Computed values

interstitial Hf near the interface of monoclinic HfO2(001) on amorphous SiO2 (1.1 Å into the amorphous SiO2 from interface 2, bonded to 5 O at charge +4, bonded to 6 O at charge -2) was studied in HSE06 (remark: one site in one model; a metastable level; includes a wider rearrangement of the stack; the defect moves or rebonds away from this site; this method missed its lab check; includes rebonding), where its vertical trap level, charge +3 to +2, above the monoclinic HfO2 valence band edge equals 4.35 eV, its Franck-Condon shift in the final state of the +3 → +2 charge transition equals 1.88 eV and its mass-weighted distortion ΔQ (+3/+2) equals 16.2 amu^½ Å.